DFT results

We ran HSE06 on r2SCAN+rVV10 geometries on an SnS-type monolayer of SnSe (at -2% strain along the armchair axis with the other axis held, relaxed from a polar start) (remark: not checked against measurements) and found that its in-plane 2D polarization is 269 pC/m and its effective charge per metal atom averaged over the polar displacement is 5.0 e.

We ran HSE06 on r2SCAN+rVV10 geometries on an SnS-type monolayer of SnS (at +2% biaxial strain, relaxed from a polar start) (remark: not checked against measurements) and found that its in-plane 2D polarization is 354 pC/m and its effective charge per metal atom averaged over the polar displacement is 4.0 e.

We ran HSE06 on r2SCAN+rVV10 geometries on single-layer GeSe with the SnS-type structure (biaxially strained by -1%, initialized in a polar state and then relaxed) (remark: not checked against measurements) and found that its in-plane 2D polarization is 494 pC/m and its effective charge per metal atom averaged over the polar displacement is 4.8 e.